lutetium oxyiodide (P4/nmm), n-type conduction; HSE06 with spin–orbit coupling; highest power factor over relaxation time (300 K) 14 ×10¹⁰ W/(m K² s); highest power factor over relaxation time (600 K) 30 ×10¹⁰ W/(m K² s); highest power factor over relaxation time (900 K) 49 ×10¹⁰ W/(m K² s)
Ag3 Bi3 S8 Ti1 (R-3m), holes; HSE06 with spin–orbit coupling; highest power factor over relaxation time (with a coefficient of at least 100 microvolt per K, 300 K) 10 ×10¹⁰ W/(m K² s)
B1 Cu1 Hg2 S4 (I-4), holes; HSE06 with spin–orbit coupling; highest power factor over relaxation time (300 K) 26 ×10¹⁰ W/(m K² s); highest power factor over relaxation time (600 K) 62 ×10¹⁰ W/(m K² s); highest power factor over relaxation time (900 K) 81 ×10¹⁰ W/(m K² s)
Au2 Ca1 F12 (P-4m2), holes; r²SCAN with spin–orbit coupling; highest power factor over relaxation time (300 K) 9.8 ×10¹⁰ W/(m K² s); highest power factor over relaxation time (600 K) 14 ×10¹⁰ W/(m K² s); highest power factor over relaxation time (900 K) 13 ×10¹⁰ W/(m K² s)
Ba3Sr3Sb2N2 (P63/mmc), holes; r²SCAN with spin–orbit coupling (remark: The undoped crystal's own electrons and holes change the coefficient by 10 μV/K or more up to 10¹⁸ per cm³ at 900 K, and the second set's often at heavier doping and lower temperature too. Those values hang on the gap, and on giving electrons and holes the same relaxation time. r2SCAN usually makes a gap too narrow. HSE06 gives these bands a gap of 1.25 eV); highest power factor over relaxation time (with a coefficient of at least 100 microvolt per K, 300 K) 2.4 ×10¹⁰ W/(m K² s); highest power factor over relaxation time (with a coefficient of at least 100 microvolt per K, 600 K) 12 ×10¹⁰ W/(m K² s)
As1 S2 Te1 (P1), n-type conduction; HSE06 with spin–orbit coupling; highest power factor over relaxation time (300 K) 10 ×10¹⁰ W/(m K² s); highest power factor over relaxation time (600 K) 23 ×10¹⁰ W/(m K² s); highest power factor over relaxation time (900 K) 34 ×10¹⁰ W/(m K² s)
Ba5 O1 Sb2 Se1 (P4/mmm), n-type conduction; r²SCAN with spin–orbit coupling (remark: The undoped crystal's own electrons and holes change the coefficient by 10 μV/K or more up to 10¹⁸ per cm³ at 900 K, and the second set's often at heavier doping and lower temperature too. Those values hang on the gap, and on giving electrons and holes the same relaxation time. r2SCAN usually makes a gap too narrow. HSE06 gives these bands a gap of 0.94 eV); highest power factor over relaxation time (300 K) 8.0 ×10¹⁰ W/(m K² s); highest power factor over relaxation time (600 K) 22 ×10¹⁰ W/(m K² s); highest power factor over relaxation time (900 K) 37 ×10¹⁰ W/(m K² s)
BaMgF4 (Cmcm), holes; HSE06 with spin–orbit coupling (remark: The holes are so heavy that they may hop rather than move in bands, which the calculation assumes); highest power factor over relaxation time (300 K) 15 ×10¹⁰ W/(m K² s); highest power factor over relaxation time (600 K) 19 ×10¹⁰ W/(m K² s); highest power factor over relaxation time (900 K) 21 ×10¹⁰ W/(m K² s)
MgNb4O10 (P1), holes; HSE06 with spin–orbit coupling; highest power factor over relaxation time (300 K) 15 ×10¹⁰ W/(m K² s); highest power factor over relaxation time (600 K) 21 ×10¹⁰ W/(m K² s); highest power factor over relaxation time (900 K) 20 ×10¹⁰ W/(m K² s)
P3 Sr1 (C2/m), n-type conduction; r²SCAN with spin–orbit coupling (remark: The undoped crystal's own electrons and holes change the coefficient by 10 μV/K or more up to 10¹⁸ per cm³ at 600 K and up to 10¹⁹ at 900 K, and the second set's often at heavier doping and lower temperature too. Those values hang on the gap, and on giving electrons and holes the same relaxation time. r2SCAN usually makes a gap too narrow. HSE06 gives these bands a gap of 0.96 eV); highest power factor over relaxation time (with a coefficient of at least 100 microvolt per K, 300 K) 7.6 ×10¹⁰ W/(m K² s)
thallium tetrafluoroaluminate (I4/mcm), holes; r²SCAN with spin–orbit coupling; highest power factor over relaxation time (300 K) 20 ×10¹⁰ W/(m K² s); highest power factor over relaxation time (600 K) 39 ×10¹⁰ W/(m K² s); highest power factor over relaxation time (900 K) 50 ×10¹⁰ W/(m K² s)
alpha-beryllium chloride, holes; HSE06 with spin–orbit coupling; highest power factor over relaxation time (300 K) 13 ×10¹⁰ W/(m K² s); highest power factor over relaxation time (600 K) 25 ×10¹⁰ W/(m K² s); highest power factor over relaxation time (900 K) 31 ×10¹⁰ W/(m K² s)